{"formula": "hydroxylated anatase TiO2(001) slab with 4.7 terminally bound OH per nm² of surface", "case": "surface O atom (bonded to H and Ti, and to Al of the adsorbate; donating an H bond to O; level with the adsorbate-free surface's top heavy atom) beside intact adsorbed AlCl3, coverage 0.78 × 10¹⁴ cm⁻²", "xc": "r2SCAN on r2SCAN+rVV10 geometries", "remark": "the real surface's full reconstruction is left out", "ground-state QTAIM charge of O [e]": -1.41, "O Bader charge (core-hole state, incl. hole charge) [e]": -0.85}